Simulation summary

At the GGA-PBEsol level, Sn8PbSi (I-4) shows an elastic constant C33 of 64.22 GPa, an elastic constant C44 of 28.12 GPa, an isotropic Poisson ratio (VRH) of 0.280, a longitudinal sound speed in the polycrystalline material of 3.525 km/s, a transverse sound velocity vt of the polycrystalline aggregate of 1.948 km/s and an elastic Debye temperature θD of 200.1 K.
At the GGA-PBEsol level, LaCu2Si3 (P6/mmm) shows an elastic constant C33 of 229.8 GPa, an elastic constant C44 of 52.39 GPa, an isotropic Poisson ratio (VRH) of 0.318, a longitudinal sound speed in the polycrystalline material of 5.424 km/s, a transverse sound velocity vt of the polycrystalline aggregate of 2.800 km/s and an elastic Debye temperature θD of 372.2 K.
According to SG4, rhombohedral Al₃WHf₂ (R-3m) has an elastic constant C33 of 289.7 GPa, an elastic constant C44 of 112.7 GPa, an isotropic Poisson ratio (VRH) of 0.230, a longitudinal sound speed in the polycrystalline material of 5.359 km/s, a transverse sound velocity vt of the polycrystalline aggregate of 3.175 km/s and an elastic Debye temperature θD of 405.4 K.
According to GGA-PBEsol, tetragonal Ti₂ZrScP₂ (I4mm) has an elastic constant C33 of 298.8 GPa, an elastic constant C44 of 96.34 GPa, an isotropic Poisson ratio (VRH) of 0.247, a longitudinal sound speed in the polycrystalline material of 7.131 km/s, a transverse sound velocity vt of the polycrystalline aggregate of 4.135 km/s and an elastic Debye temperature θD of 542.2 K.
At the HSE level, YRuIn5 (P4/mmm) shows an elastic constant C33 of 130.8 GPa, an elastic constant C44 of 48.85 GPa, an isotropic Poisson ratio (VRH) of 0.259, a longitudinal sound speed in the polycrystalline material of 4.220 km/s, a transverse sound velocity vt of the polycrystalline aggregate of 2.405 km/s and an elastic Debye temperature θD of 280.7 K.
At the GGA-PBEsol level, tetragonal YGe₂TaO₈ (I-4) shows an elastic constant C33 of 292.4 GPa, an elastic constant C44 of 65.61 GPa, an isotropic Poisson ratio (VRH) of 0.326, a longitudinal sound speed in the polycrystalline material of 6.737 km/s, a transverse sound velocity vt of the polycrystalline aggregate of 3.421 km/s and an elastic Debye temperature θD of 521.0 K.
According to GGA-PBEsol, Sr3ZnGe3Si2 (P-62m) has an elastic constant C33 of 76.68 GPa, an elastic constant C44 of 25.39 GPa, an isotropic Poisson ratio (VRH) of 0.284, a longitudinal sound speed in the polycrystalline material of 3.976 km/s, a transverse sound velocity vt of the polycrystalline aggregate of 2.185 km/s and an elastic Debye temperature θD of 256.1 K.
According to GGA-PBEsol, tetragonal AlRuMn (P4/nmm) has an elastic constant C33 of 296.2 GPa, an elastic constant C44 of 193.2 GPa, an isotropic Poisson ratio (VRH) of 0.266, a longitudinal sound speed in the polycrystalline material of 7.069 km/s, a transverse sound velocity vt of the polycrystalline aggregate of 3.989 km/s and an elastic Debye temperature θD of 572.9 K.
According to BEEF-vdW, trigonal Mg₇SrO₈ (P3m1) has an elastic constant C33 of 140.3 GPa, an elastic constant C44 of 46.28 GPa, an isotropic Poisson ratio (VRH) of 0.322, a longitudinal sound speed in the polycrystalline material of 7.179 km/s, a transverse sound velocity vt of the polycrystalline aggregate of 3.680 km/s and an elastic Debye temperature θD of 517.1 K.
At the HSEsol level, VCo3Ga2 (P4/mmm) shows an elastic constant C33 of 360.9 GPa, an elastic constant C44 of 129.1 GPa, an isotropic Poisson ratio (VRH) of 0.328, a longitudinal sound speed in the polycrystalline material of 6.290 km/s, a transverse sound velocity vt of the polycrystalline aggregate of 3.180 km/s and an elastic Debye temperature θD of 476.4 K.
According to GGA-PBEsol, tetragonal Pb₂Ba₂As₂O (I4/mmm) has an elastic constant C33 of 89.37 GPa, an elastic constant C44 of 18.23 GPa, an isotropic Poisson ratio (VRH) of 0.268, a longitudinal sound speed in the polycrystalline material of 3.406 km/s, a transverse sound velocity vt of the polycrystalline aggregate of 1.916 km/s and an elastic Debye temperature θD of 208.4 K.
At the GGA-PBEsol level, hexagonal AuRbI₂ (P6₃/mmc) shows an elastic constant C33 of 13.35 GPa, an elastic constant C44 of 0.30 GPa and an isotropic Poisson ratio (VRH) of 0.442.
At the HSE level, hexagonal RhIrV (P6₃/mmc) shows an elastic constant C33 of 586.5 GPa, an elastic constant C44 of 124.8 GPa, an isotropic Poisson ratio (VRH) of 0.298, a longitudinal sound speed in the polycrystalline material of 5.961 km/s, a transverse sound velocity vt of the polycrystalline aggregate of 3.199 km/s and an elastic Debye temperature θD of 447.1 K.
According to rev-vdW-DF2, rhombohedral Al₃PdHf₂ (R-3m) has an elastic constant C33 of 264.7 GPa, an elastic constant C44 of 78.29 GPa, an isotropic Poisson ratio (VRH) of 0.246, a longitudinal sound speed in the polycrystalline material of 5.248 km/s, a transverse sound velocity vt of the polycrystalline aggregate of 3.047 km/s and an elastic Debye temperature θD of 391.8 K.
According to GGA-PBEsol, tetragonal RuLa₂Se (P4/mmm) has an elastic constant C33 of 173.8 GPa, an elastic constant C44 of 28.10 GPa and an isotropic Poisson ratio (VRH) of 0.318.
At the HSE level, hexagonal Mo₄C₂SiGe (P-6m2) shows an elastic constant C33 of 347.1 GPa, an elastic constant C44 of 98.02 GPa, an isotropic Poisson ratio (VRH) of 0.347, a longitudinal sound speed in the polycrystalline material of 6.580 km/s, a transverse sound velocity vt of the polycrystalline aggregate of 3.188 km/s and an elastic Debye temperature θD of 455.5 K.
According to GGA-PBEsol, rhombohedral NbLu₂LiO₆ (R3) has an elastic constant C33 of 73.75 GPa, an elastic constant C44 of 52.28 GPa, an isotropic Poisson ratio (VRH) of 0.201, a longitudinal sound speed in the polycrystalline material of 4.447 km/s, a transverse sound velocity vt of the polycrystalline aggregate of 2.721 km/s and an elastic Debye temperature θD of 385.9 K.
According to HSE, rhombohedral Al₂Mo₃Ru₃ (R32) has an elastic constant C33 of 370.2 GPa, an elastic constant C44 of 120.5 GPa, an isotropic Poisson ratio (VRH) of 0.325, a longitudinal sound speed in the polycrystalline material of 6.425 km/s, a transverse sound velocity vt of the polycrystalline aggregate of 3.273 km/s and an elastic Debye temperature θD of 450.5 K.
According to HSE, Co3Ga2Al (P4/mmm) has an elastic constant C33 of 341.8 GPa, an elastic constant C44 of 135.4 GPa, an isotropic Poisson ratio (VRH) of 0.253, a longitudinal sound speed in the polycrystalline material of 6.615 km/s, a transverse sound velocity vt of the polycrystalline aggregate of 3.805 km/s and an elastic Debye temperature θD of 560.3 K.
At the GGA-PBEsol level, tetragonal MoW₂Si (P4₂/mmc) shows an elastic constant C33 of 533.2 GPa, an elastic constant C44 of 126.0 GPa, an isotropic Poisson ratio (VRH) of 0.283, a longitudinal sound speed in the polycrystalline material of 5.864 km/s, a transverse sound velocity vt of the polycrystalline aggregate of 3.227 km/s and an elastic Debye temperature θD of 438.2 K.
At the GGA-PBEsol level, Ta2NbVN4 (P4mm) (remark: not the ground state; doubtful) shows an elastic constant C33 of 564.4 GPa, an elastic constant C44 of 63.43 GPa, an isotropic Poisson ratio (VRH) of 0.331, a longitudinal sound speed in the polycrystalline material of 6.625 km/s, a transverse sound velocity vt of the polycrystalline aggregate of 3.333 km/s and an elastic Debye temperature θD of 515.4 K.
At the HSE level, Nb2NiAl3 (R-3m) shows an elastic constant C33 of 345.3 GPa, an elastic constant C44 of 116.3 GPa, an isotropic Poisson ratio (VRH) of 0.216, a longitudinal sound speed in the polycrystalline material of 7.346 km/s, a transverse sound velocity vt of the polycrystalline aggregate of 4.420 km/s and an elastic Debye temperature θD of 593.6 K.
According to GGA-PBEsol, tetragonal Mg₄CdS₄Se (I-4m2) has an elastic constant C33 of 66.57 GPa, an elastic constant C44 of 25.73 GPa, an isotropic Poisson ratio (VRH) of 0.360, a longitudinal sound speed in the polycrystalline material of 5.198 km/s, a transverse sound velocity vt of the polycrystalline aggregate of 2.428 km/s and an elastic Debye temperature θD of 283.5 K.
According to GGA-PBEsol, rhombohedral Sn₃Pb₅ (R3m) has an elastic constant C33 of 59.68 GPa, an elastic constant C44 of 11.55 GPa, an isotropic Poisson ratio (VRH) of 0.319, a longitudinal sound speed in the polycrystalline material of 2.636 km/s, a transverse sound velocity vt of the polycrystalline aggregate of 1.360 km/s and an elastic Debye temperature θD of 133.8 K.